We ran DFT-LDA on Pd substituting for Ag (site 3 of 4) in Co3Ag2 (P3m1) (25% Pd) (remark: doubtful: the run may have ended in a false, metastable or unconverged electronic or spin state) and found that its mean density of states in a window of roughly ±0.4 eV centred on EF is 1.181 states/eV per atom, its spin polarization P close to the Fermi level is -31.66 %, its total spin magnetic moment of the cell is 8.073 Bohr magnetons and its largest on-site spin moment is 1.693 Bohr magnetons.
We ran AM05 on Nb6NiAu (Pm-3) and found that its mean density of states in a window of roughly ±0.4 eV centred on EF is 1.186 states/eV per atom.
When CdIn2SnAs4 (I-42m) is calculated with PET-OMat-S (machine-learned potential), the E_form is -0.18 eV/atom.
We ran DFT-LDA on Sb2TeSe4 (C2/m) and found that its atomic volume is 29.5 Å^3/atom.
When a sheet of BiSeBr is calculated with hybrid DFT (HSE06) (remark: doubtful), the ionization energy is 6.74 eV.
We ran hybrid DFT (HSE06) on YNi3Al2 (Cmmm) and found that its calculated E_gap is 0.00 eV.
We ran r2SCAN+rVV10 on Sc2Zr2Fe2SiGe3 (Cm) and found that its mean density of states in a window of roughly ±0.4 eV centred on EF is 0.633 states/eV per atom and its ΔE_mix vs. C2/m ScZrFeGe2 and C2/m ScZrFeSi2 is -19.52 meV per atom.
When a Sb-for-As substitution (site 1 of 3) in Al7P4As3 (Cm) (1-in-6 replacement) is calculated with DFT (r2SCAN), the unit cell dimension a is 17.24 Å, the b-axis lattice constant is 3.960 Å, the lattice parameter c is 9.689 Å, the mean distance between the dopant and its 4 nearest neighbours is 2.592 Å and the ΔV_atom/V_atom is 1.841 %.
When fct CoPt is calculated with PBEsol+DMFT, the largest long-lived d-shell local moment in the paramagnetic state is 1.232 Bohr magnetons, the maximum instantaneous local moment of a d shell is 1.783 Bohr magnetons and the quasiparticle mass enhancement is 2.757.
We ran r2SCAN+D3(BJ) on the neutral As vacancy in AsOF (P21) (36-atom simulation cell, with respect to the elemental phases) (remark: doubtful: it includes the strain energy of another functional's geometry) and found that its E_f is 5.86 eV.
When a (110)-oriented LaZnSi surface (I41md) (film thickness 7.5 Å) is calculated with HISS, the mean density of states in a window of roughly ±0.2 eV centred on EF is 0.420 states/eV per atom.
When the (110) surface of RbAlO2 (I-42d) (4.0 Å film) is calculated with SevenNet-l3i5 (machine-learned potential), the surface energy γ is 1.03 J m-2.
When a slab cut parallel to the (110) plane of ScAuAg (roughly 7 Å in thickness, outermost Ag sites occupied by Pd) is calculated with HISS, the WF is 3.87 eV.
We ran SevenNet-l3i5+D3(BJ) (machine-learned potential) on Cs3IrH6 (Fm-3m) (remark: without LO-TO splitting) and found that its highest optical phonon frequency at Γ is 1914 cm^-1.
We ran hybrid DFT (HSE06) on a (001)-oriented FeCo4Ni4 surface (I4/mmm) (film thickness 6.9 Å) and found that its calculated E_gap is 0.00 eV.
We ran DFT-LDA on In3BiTe4 (I4/mmm) (remark: doubtful: it includes the strain energy of another functional's geometry) and found that its E_form is -0.25 eV/atom.
When a (010)-oriented IrB surface (Pnma) (film thickness 5.7 Å) is calculated with hybrid DFT (HSE06) (remark: doubtful: it includes the strain energy of another functional's geometry), the surface energy γ is 2.36 J m-2.
We ran rev-vdW-DF2 on Cs substituting for Ba in BaHgSnS4 (Ama2) (1 in 4) (remark: doubtful: it includes the strain energy of another functional's geometry) and found that its substitutional energy is 3.64 eV.
When a Hg-for-Ga substitution (site 4 of 6) in Ga3AlN3As (Pm) (1-in-12 replacement) is calculated with DFT (PBEsol), the mean density of states in a window of roughly ±0.4 eV centred on EF is 0.050 states/eV per atom.
We ran PBEsol+SOC on the (100) surface of Ni4Au3 (I4/mmm) (4.1 Å film) and found that its net spin moment is 0.42 μB per atom.
When Li substituting for Ti in L12 TiPd3 (Pm-3m) (1 in 8) is calculated with DFT-LDA (remark: doubtful: the average over energy may be far from the value at the Fermi level itself, and can even change the other way), the mean density of states in a window of roughly ±0.4 eV centred on EF is 0.446 states/eV per atom.
We ran hybrid DFT (HSE06) on PbZnCd2SSe3 (Pm) and found that its E_form is -0.65 eV/atom.
When an Ag-for-Cd substitution in Cu2CdGeSe4 (Pc) (1-in-4 replacement) is calculated with SevenNet-l3i5 (machine-learned potential), the substitutional energy is 0.97 eV.
We ran r2SCAN+rVV10 on a neutral Mn vacancy in Ca3MnNiO6 (R-3c) (44-atom cell) (remark: not the ground state) and found that its total spin magnetic moment of the cell is 21 Bohr magnetons and its largest on-site spin moment is 2.564 Bohr magnetons.
When Co5Ga4Ge (P4/mmm) is calculated with MACE-MPA-0 (machine-learned potential), the bulk modulus is 179 GPa.
We ran hybrid DFT (HSE06) on CdHgMg2SSe3 (Cm) and found that its atomic volume is 26.9 Å^3/atom.
When TiBi (P4/nmm) is calculated with SCAN+rVV10, the atomic volume is 23.6 Å^3/atom.
When a slab cut parallel to the (110) plane of Rh5Ni (approximately 8 Å thick, {100} in cubic notation, with cobalt replacing the outermost nickel) is calculated with HISS, the net spin moment is 1.52 μB per atom.
When a Sn-for-Ti substitution in Rb2TiF5 (P4/mmm) (1-in-4 replacement) is calculated with WC, the substitutional energy is 4.10 eV.
We ran hybrid DFT (HSE06) on a (101)-oriented Rb2TeCl6 surface (I4/m) (film thickness 17.7 Å) and found that its surface energy γ is 0.05 J m-2.
We ran PBEsol+DMFT on Ga2V2O7 (C2/m) and found that its largest long-lived d-shell local moment in the paramagnetic state is 0.709 Bohr magnetons, its maximum instantaneous local moment of a d shell is 1.600 Bohr magnetons and its quasiparticle mass enhancement is 2.287.
When a (11-20)-oriented La3P2 surface (R-3m) (film thickness 6.2 Å) is calculated with r2SCAN+SOC, the WF is 2.77 eV.